| formula | space group | case | method | remark | result |
|---|---|---|---|---|---|
| MoRuGeSi$_3$ | P4mm | - | PBE | - | density of states within about 0.2 eV of the Fermi level 0.460 states/eV per atom |
| B2 PdCu | Pm-3m | - | r²SCAN+rVV10 | doubtful | density of states within about 0.2 eV of the Fermi level 0.597 states/eV per atom |
| Sn$_2$AuSb$_2$ | C2/c | - | optB88-vdW | - | density of states within about 0.2 eV of the Fermi level 0.414 states/eV per atom |
| Ba$_2$SbNbO$_6$ | P4/mmm | - | PBEsol | doubtful | density of states within about 0.2 eV of the Fermi level 0.169 states/eV per atom |
| PdPtSi | F-43m | under biaxial strain of +3% in the (001) plane, other dimensions fixed | BLYP | - | density of states within about 0.2 eV of the Fermi level 0.476 states/eV per atom; mean Fermi velocity 6.735 10⁵ m/s; mean in-plane stress, positive in tension 7.584 GPa |
| B11 TiAg | P4/nmm | +1.5% uniaxial strain along [100] | TPSS | - | density of states within about 0.2 eV of the Fermi level 0.432 states/eV per atom; mean Fermi velocity 4.297 10⁵ m/s; energy relative to the unstrained cell 1.799 meV/atom; uniaxial stress, positive in tension 2.297 GPa |
| Sn$_3$Si$_7$ | R3m | -2% (0001) biaxial strain | r²SCAN | doubtful | density of states within about 0.2 eV of the Fermi level 0.068 states/eV per atom |
| IrLaSi$_3$ | I4mm | -1% (001) biaxial strain | r²SCAN+SOC | - | density of states within about 0.2 eV of the Fermi level 0.283 states/eV per atom; energy relative to the unstrained cell 2.723 meV/atom; mean in-plane stress, positive in tension -2.415 GPa |
| MnP-type PdSi | - | external pressure of 1.5 GPa | PBEsol | doubtful: the k-mesh, or the interpolation on it, may be too coarse | density of states within about 0.2 eV of the Fermi level 0.276 states/eV per atom |
| AlBP$_2$ | P-3m1 | external pressure of 8 GPa | PBE+D3(BJ) | - | density of states within about 0.2 eV of the Fermi level 0.279 states/eV per atom |
| B2 AlNi | Pm-3m | - | r²SCAN | - | density of states within about 0.2 eV of the Fermi level 0.404 states/eV per atom; mean Fermi velocity 7.487 10⁵ m/s |
| SnInAg$_2$ | P4/mmm | +3% (001) biaxial strain | revPBE | - | density of states within about 0.2 eV of the Fermi level 0.374 states/eV per atom |